Calculated properties

We ran r²SCAN+D3(BJ) on a chlorine-on-tellurium substitution (Cl(Te)) (site 2 of 2) in ordered InTe₀.₅Se₀.₂₅S₀.₂₅ (R3m, rhombohedral) (substitution level 1/8) and found that its substitution energy is -0.05 eV. When a lead-on-gallium substitution (Pb(Ga)) (site 1 of 8) in ordered GaTe₀.₁₂₅Se₀.₅S₀.₃₇₅ (P3m1, trigonal) (substitution level 1/24) is calculated with r²SCAN+D3(BJ), the a is 3.764 Å, the lattice parameter c is 31.94 Å, the average distance from the dopant site to its 4 nearest neighbors is 2.756 Å and the ΔV_atom/V_atom is 1.712 %.